Computed values

Formula	Symmetry	System	Theory	Remark	Surface energy [J/m^2]
orthorhombic Hf2NiC(001) slab	#63	10.1 Å film	PET-OMat-S (machine-learned potential)	-	2.28
Pt3Al2	P63/mmc	(0001) surface, 19.4 Å film	MEAM (force field)	-	1.37
tetragonal Ir4Co5(100) slab	#139	7.7 Å film	r²SCAN	-	2.80
orthorhombic In4GaN5(100) slab	#44	6.9 Å film	r²SCAN	-	1.53
monoclinic Ag2GeS3(010) slab	#9	18.1 Å film	GGA-PBEsol	-	0.36
trigonal Rb2LiIrH6(11-20) slab	#164	11.8 Å film	revTPSS	doubtful: it includes the strain energy of another functional's geometry	0.30
Cu3O2F2	P21/c	(010) surface, 9.0 Å film	PET-OMat-S (machine-learned potential)	-	0.66
MgLa2IrO6	P21/c	(010) surface, 5.6 Å film	GGA-PBEsol	-	1.46
AuGa	P63/mmc	(10-10) surface, 10.0 Å film	GGA-PBEsol	-	0.84
weissbergite (TlSbS2)	#2	(100) face, 8.6 Å film	r²SCAN	-	0.26
orthorhombic CaMgS2(001) slab	#63	13.7 Å film	rev-vdW-DF2	doubtful: it includes the strain energy of another functional's geometry	0.48
orthorhombic Li2SrAsH(100) slab	#63	8.4 Å film	HISS	doubtful: it includes the strain energy of another functional's geometry	0.69
PdSe2	Pa-3	(001) surface, 9.3 Å film	MACE-MPA-0 (machine-learned potential)	-	0.19
monoclinic Zr3Cr2N5(100) slab	#12	17.5 Å film	r²SCAN	-	1.82
orthorhombic Ca3Zn4(010) slab	#71	8.8 Å film	HSE	doubtful: it includes the strain energy of another functional's geometry	0.80
Ga3Al2PSb4	R3m	(11-20) surface, 8.5 Å film	SevenNet-l3i5 (machine-learned potential)	-	0.43
ScTi3In3	P63/m	(10-11) surface, 7.8 Å film	MACE-MPA-0 (machine-learned potential)	-	1.25
RbKAg2Te2	P-3m1	(11-20) surface, 11.8 Å film	MACE-MPA-0 (machine-learned potential)	-	0.29
Na2PtTe2	Cmc21	(010) surface, 11.4 Å film	r²SCAN	-	0.40
Ti3VC2P2	P3m1	(11-20) surface, 4.7 Å film	r²SCAN	-	2.47
monoclinic La2CrO6(001) slab	#15	16.0 Å film	r²SCAN	-	0.72
tetragonal Rh4PtGa5(110) slab	#123	6.2 Å film	GGA-PBEsol	-	1.54
2H delafossite AgAlO2(10-10) slab	-	5.0 Å film	GGA-PBEsol	-	0.94
orthorhombic BaMgF4(010) slab	#63	21.6 Å film	LDA	doubtful: it includes the strain energy of another functional's geometry	0.36
monoclinic Zn2SiF8(010) slab	#12	9.7 Å film	HSE	-	0.44
tetragonal NiSn4(100) slab	#125	9.4 Å film	GGA-PBEsol	-	0.80
CaAuBi	F-43m	(110) surface, 19.4 Å film	r²SCAN	-	0.71
trigonal Ga3BN2P2(11-20) slab	#156	5.0 Å film	GGA-PBEsol	-	0.79
Ti2V3C4	C2/m	(001) surface, 19.0 Å film	GGA-PBEsol	-	2.49
trigonal ScAl2Si2(0001) slab	#164	18.5 Å film	HSE12	doubtful: it includes the strain energy of another functional's geometry	1.04
tetragonal CaMgZn2Al(100) slab	#119	6.3 Å film	GGA-PBEsol	-	1.01
trigonal In4P2AsSb(11-20) slab	#156	6.4 Å film	HSE	doubtful: it includes the strain energy of another functional's geometry	0.48